Task: estimate the r²SCAN result for Zr4Ti2Sn3C3 (C2/c).
Answer: states at the Fermi level 0.39 per eV per atom